Simulation summary

1. Th2Zn17-type Pr2Fe17 [R-3m]: r2SCAN average volume of praseodymium atoms by Bader partitioning 19.2 Å3, average volume of iron atoms by Bader partitioning 13.7 Å3
2. Ti$_8$CN$_2$ [C2/m, No. 12]: r2SCAN average volume of titanium atoms by Bader partitioning 14.0 Å3, average volume of carbon atoms by Bader partitioning 14.7 Å3, average volume of nitrogen atoms by Bader partitioning 11.7 Å3
3. CaPt$_4$Ga$_2$Al [R-3m, No. 166]: r2SCAN small-sphere absorption in water over the 400–700 nm range 24 μm²/μm³, small-sphere absorption in water over the 700–1350 nm range 4.6 μm²/μm³
4. Y$_3$Ag$_2$Al$_9$ [Immm, No. 71]: r2SCAN elastic constant C$_{11}$ 157 GPa, elastic constant C$_{12}$ 57.1 GPa, elastic constant C$_{13}$ 45.8 GPa, elastic constant C$_{22}$ 143 GPa, elastic constant C$_{23}$ 58.2 GPa, elastic constant C$_{33}$ 156 GPa
5. C$_{10}$H$_{13}$NO [P1, No. 1]: r2SCAN+rVV10 shifted to the HSE06 gap direct-transition absorption onset at α = 1 × 10⁴ cm⁻¹ 5.23 eV, calculated E$_{onset}$ − E$_g$ 0.06 eV, direct-transition absorption onset at α = 10 × 10⁴ cm⁻¹ 5.49 eV, absorption coefficient at 589 nm from direct transitions 0.00 per μm, theoretical maximum power conversion efficiency of a 0.5 μm thick solar cell from direct absorption 0.0 %
6. CrPd$_{14}$Au [P4/mmm, No. 123]: r2SCAN magnetization 0.010 T, spin polarization P at the Fermi energy 55 %
7. CaTiSb$_3$ [Pbcm, No. 57]: r2SCAN+rVV10 Ca 3d projected DOS at the Fermi level (states/eV per Ca atom) 0.30, Ti 3d projected DOS at the Fermi level (states/eV per Ti atom) 1.39, Sb 5s projected DOS at the Fermi level (states/eV per Sb atom) 0.034, Sb 5p projected DOS at the Fermi level (states/eV per Sb atom) 0.36
8. FrRhF$_4$ [C2/c, No. 15]: r2SCAN electron m* (∥ b) 2.0 m₀, electron effective mass along c 2.0 m₀
9. Sc$_6$SnSb$_5$ [C2/m, No. 12]: r2SCAN+rVV10 reflectivity at 450 nm 43 %, reflectivity at 550 nm 42 %, reflectivity at 633 nm 43 %, reflectivity at 650 nm 43 %
10. NaCoBr3 [Ama2]: r2SCAN+U+rVV10 shifted to the HSE06 gap direct-transition absorption onset at α = 1 × 10⁴ cm⁻¹ 4.16 eV, calculated E$_{onset}$ − E$_g$ 0.16 eV, direct-transition absorption onset at α = 10 × 10⁴ cm⁻¹ 4.39 eV, absorption coefficient at 589 nm from direct transitions 0.00 per μm, theoretical maximum power conversion efficiency of a 0.5 μm thick solar cell from direct absorption 0.0 %
11. C20H12Cl4N2O2 [P-1]: r2SCAN+rVV10 VB1–VB2 splitting 0.00 eV
12. Cs2CaMnF6 [Fm-3m]: r2SCAN+U mean Bader charge on cesium atoms 0.91 e, mean Bader charge on calcium atoms 1.67 e, mean Bader charge on manganese atoms 1.65 e, mean Bader charge on fluorine atoms -0.85 e